rhombohedral Na$_2$O$_6$TeTi [R3, #146] by r2SCAN meta-GGA → ρ 4.26 g/cc, energy relative to competing phases -41 meV per atom, atomization energy per atom 4.74 eV atom⁻¹